With rev-vdW-DF2//r2SCAN+rVV10, we obtain for (dimethylamino)trimethylsilane adsorbed on Si-CH3-terminated amorphous SiO2 (4.1 groups per nm²) (simulation cell cross-section 1.45 nm²) (remark: not checked against measurements; one patch of a glass that a learned potential made; the slab may have a lower form) a molecular ΔE_ads (negative for binding) of -0.58 eV.